First-principles data

With r²SCAN, we obtain for VWB2 (Amm2) a D(E) averaged from about 0.4 eV below to about 0.4 eV above EF of 0.406 states/eV per atom.
Calculations on a neutral C self-interstitial in Si11C (P-4m2) (48-site supercell) with PBEsol yield a D(E) averaged from about 0.4 eV below to about 0.4 eV above EF of 0.142 states/eV per atom.
Calculations on W replacing Ta (next to 2 Nb, 8 Ta and 4 V) in Ta3NbV (C2/m) (doped with 16.7% tungsten) with HSE06 yield a D(E) averaged from about 0.4 eV below to about 0.4 eV above EF of 0.973 states/eV per atom.
Calculations on Ga replacing Cu in NiAs-type SnCu (1/16 substitution) with HSE06 (remark: doubtful) yield a D(E) averaged from about 0.4 eV below to about 0.4 eV above EF of 0.283 states/eV per atom.
With LDA, we obtain for BaIrP (P213) a D(E) averaged from about 0.4 eV below to about 0.4 eV above EF of 0.299 states/eV per atom.
With N12, we obtain for Ca replacing Ba in BaPdNiZn (R3m) (1/8 substitution) a D(E) averaged from about 0.4 eV below to about 0.4 eV above EF of 0.503 states/eV per atom.
With LDA, we obtain for Sn replacing Al in ScAl2Si (P4/mmm) (1/16 substitution) a D(E) averaged from about 0.4 eV below to about 0.4 eV above EF of 0.399 states/eV per atom.
With optB88-vdW, we obtain for ZrTaNb9 (Cm) a D(E) averaged from about 0.4 eV below to about 0.4 eV above EF of 1.448 states/eV per atom.
With BEEF-vdW, we obtain for Pb substituting for Ga (site 1 of 3) in Mg2PdGa8 (Cmmm) (1 in 24) a D(E) averaged from about 0.4 eV below to about 0.4 eV above EF of 0.365 states/eV per atom.
Calculations on S replacing Te (next to 4 Ag and 2 Bi) in Ag3BiTe4 (C2/m) (1/12 substitution) with r²SCAN yield a D(E) averaged from about 0.4 eV below to about 0.4 eV above EF of 0.410 states/eV per atom.
Calculations on a neutral Ca vacancy defect in CaIr2Si (I41/amd) (32-site supercell) with r2SCAN+SOC yield a D(E) averaged from about 0.4 eV below to about 0.4 eV above EF of 0.438 states/eV per atom.
Calculations on a neutral As vacancy defect in UAsS (P4/nmm) (24-site supercell) with PBEsol yield a D(E) averaged from about 0.4 eV below to about 0.4 eV above EF of 1.713 states/eV per atom, a spin polarisation in the vicinity of the Fermi level of 66.42 % and a highest spin magnetic moment among all atomic sites of 1.829 μ_B.